bare Mo(110), band of the C-O stretch of O bonded to C and two Mo (the 2nd highest in wavenumber of 3 such; one mode per cell) at the reacting site after the step Ru(dmbd)(CO)3 → Ru(dmbd)(CO)2* + CO* (dmbd = 2,3-dimethylbutadiene), 1.1 nm² cell
functional: PBEsol
remark: not checked against measurements; the product may have lower forms
infrared intensity (per cell, field normal to the surface): 3.8 km/mol

hydroxylated monoclinic ZrO2(001), with 7.5 bridging OH per nm², band of the antisymmetric Zr-O stretch of OH bonded to two Zr (2 modes per cell) at the reacting site after the step O-H* + HfCl4 → O-HfCl3* + HCl, 1.1 nm² cell
functional: r²SCAN+rVV10
remark: not checked against measurements; the product may have lower forms; less sure, as it couples to atoms that were held
infrared intensity (per cell, field normal to the surface): 13 km/mol

bare Ru(0001) surface, band of the in-plane vibration of H bonded to three Ru (mixed with the bend of NH bonded to three Ru; 2 modes per cell) at the reacting site after the step NH2* → NH* + H* (earlier: NH2 is adsorbed alone), slab model with a cell area of 1.0 nm²
functional: PBEsol
remark: not checked against measurements; the product may have lower forms
infrared intensity (per cell, field normal to the surface): 0.0 km/mol

α-cristobalite SiO2(101) surface with 4.9 single silanol groups per nm², band of the wag of OH2 bonded to Mg (mixed with the rock of OH2 bonded to Mg; skeletal bend at Si bonded to four O; one mode per cell) at the reacting site before the step Mg-O-H* + Hf(NMe2)4 → Mg-O-Hf(NMe2)3* + HNMe2 (earlier: MgCp2 binds at O-H and loses Cp as CpH, then H2O replaces the grafted group's Cp with OH, releasing CpH), slab model with a cell area of 1.6 nm²
functional: PBEsol
remark: not checked against measurements; other bonds also changed, which the equation doesn't show; rough, from few k-points
infrared intensity (per cell, summed over both in-plane directions): 10 km/mol

hydroxylated m-HfO2(-111) surface (OH coverage: 2.3 nm⁻² terminal, 2.3 nm⁻² bridging), band of the antisymmetric C-F stretch of CF bonded to C and two F (the lower in wavenumber of 2 such; one mode per cell) at the reacting site after the step OH* + CF3COOH → O2CCF3* + H2O, slab model with a cell area of 1.3 nm²
functional: PBEsol
remark: not checked against measurements; the product may have lower forms
infrared intensity (per cell, field normal to the surface): 6.9 km/mol

clean Si0.5Ge0.5(001)-2×1, band of the twist of SiH2 bonded to two Si (mixed with the wag of SiH2 bonded to two Si; rock of SiH3 bonded to Si; one mode per cell) at the reacting site after the step Si2H6(g) → Si2H5* + H* (at the two atoms of one dimer (bare Si and bare Si)), 2.5 nm² cell
functional: PBEsol
remark: not checked against measurements; the product may have lower forms; rough, from few k-points
infrared intensity (per cell, summed over both in-plane directions): 590 km/mol

bare Ir(111) surface, band of the C-H stretch of CH3 bonded to C (the higher in wavenumber of 2 such; one mode per cell) at the reacting site after the step Pt(MeCp)Me3 → Pt(MeCp)Me2* + Me*, slab model with a cell area of 1.0 nm²
functional: PBEsol
remark: not checked against measurements; other bonds also changed, which the equation doesn't show; the product may have lower forms
infrared intensity (per cell, field normal to the surface): 1.8 km/mol

β-Si3N4(0001) with surface densities of 6.0 nm⁻² for NH2 and 6.0 nm⁻² for NH, band of the C-N stretch of N bonded to C and Mo (mixed with the rock of CH3 bonded to C; skeletal bend at C bonded to three C and N; the lower in wavenumber of 2 such; one mode per cell) at the reacting site after the step N-H* + Mo(NtBu)2(NMe2)2 → N-Mo(NtBu)2(NMe2)* + HNMe2, slab model with a cell area of 1.5 nm²
functional: r²SCAN+rVV10
remark: not checked against measurements; the product may have lower forms
infrared intensity (per cell, field normal to the surface): 0.9 km/mol

amorphous InGaZnO4 surface with 6.9 OH groups per nm², band of the scissor of CH2 bonded to C and N (mixed with the antisymmetric deformation of CH3 bonded to C; 2 modes per cell) at the reacting site before the step O-H* + O-SiH2(NEt2)* → (O)2SiH2* + HNEt2 (earlier: SiH2(NEt2)2 binds at O-H and loses NEt2 as HNEt2), slab model with a cell area of 1.2 nm²
functional: PBEsol
remark: not checked against measurements; one small patch, and a learned potential made the glass
infrared intensity (per cell, field normal to the surface): 9.2 km/mol

hydrogen-terminated silicon (100)-(2×1) with one hydrogen atom at each end of every dimer, band of the B-B stretch of BH2 bonded to B (mixed with the skeletal bend at Si bonded to B and three Si; one mode per cell) at the reacting site after the step Si-H* + B2H6 → Si-B2H5* + H2, slab model with a cell area of 1.2 nm²
functional: r²SCAN+rVV10
remark: not checked against measurements; the product may have lower forms
infrared intensity (per cell, field normal to the surface): 0.5 km/mol

hydroxylated hexagonal La2O3(0001) surface with 10.0 OH/nm², band of the bend of OH bonded to three La (mixed with the bend of OH bonded to Hf and La; the 2nd highest in wavenumber of 4 such; one mode per cell) at the reacting site after the step O-H* + O-HfCl3* → (O)2HfCl2* + HCl (earlier: HfCl4 binds at O-H and loses Cl as HCl), slab model with a cell area of 1.2 nm²
functional: PBEsol
remark: not checked against measurements; one of several forms of this termination; the product may have lower forms; rough, from few k-points
infrared intensity (per cell, summed over both in-plane directions): 130 km/mol

hydroxyl-terminated α-Al2O3(0001) (15.3 μ-OH/nm²), band of the bend of OH bonded to two Al (the 2nd highest in wavenumber of 4 such; 2 modes per cell) at the reacting site before the step Ru(chd)(CO)3 → Ru(chd)(CO)2* + CO (chd = 1,3-cyclohexadiene), slab model with a cell area of 1.4 nm²
functional: PBEsol
remark: not checked against measurements
infrared intensity (per cell, field normal to the surface): 8.2 km/mol

4H-SiC(0001), with one OH on each top Si atom, band of the bend of OH bonded to Si (3 modes per cell) at the reacting site before the step O-H* + SiMe3(NMe2) → O-SiMe3* + HNMe2, 1.0 nm² cell
functional: r²SCAN+rVV10
remark: not checked against measurements; an idealized termination
infrared intensity (per cell, field normal to the surface): 95 km/mol

(NH2 + H)/AlN(10-10) at full coverage (one NH2 atop each surface Al, one H atop each surface N), band of the antisymmetric Hf-N stretch of NH2 bonded to Hf (mixed with the torsion of NH2 bonded to Al; wag of NH2 bonded to Al; one mode per cell) at the reacting site after the step N-H* + N-Hf(NH2)3* → (N)2Hf(NH2)2* + NH3 (earlier: HfCl4 binds at N-H and loses Cl as HCl, then NH3 replaces the grafted group's Cl with NH2, releasing HCl (three times)), slab model with a cell area of 0.9 nm²
functional: PBEsol
remark: not checked against measurements; the product may have lower forms; rough, from few k-points
infrared intensity (per cell, summed over both in-plane directions): 25 km/mol

bare Al(111) surface, band of the symmetric Al-Mo stretch of Mo bonded to four Al, two Cl and O (mixed with the motion of the slab's own bonds; Mo-Cl stretch of Cl bonded to Mo; one mode per cell) at the reacting site after the step MoO2Cl2 → MoOCl2* + O*, slab model with a cell area of 1.1 nm²
functional: PBEsol
remark: not checked against measurements; the product may have lower forms; less sure, as it couples to atoms that were held
infrared intensity (per cell, field normal to the surface): 0.6 km/mol

bare Cu(111) surface, band of the symmetric Si-C stretch of CH3 bonded to Si (one mode per cell) at the reacting site after the step SiMe3(NMe2) → SiMe3* + NMe2*, slab model with a cell area of 0.9 nm²
functional: rev-vdW-DF2
remark: not checked against measurements; the product may have lower forms
infrared intensity (per cell, field normal to the surface): 5.6 km/mol